Calculated properties

compound, space group, method, electron effective mass m* [m₀]
monoclinic LiPbCl3, Pm, TASK, 1.00
tetragonal Na2CdZrO4, I-4, optB86b-vdW, 0.56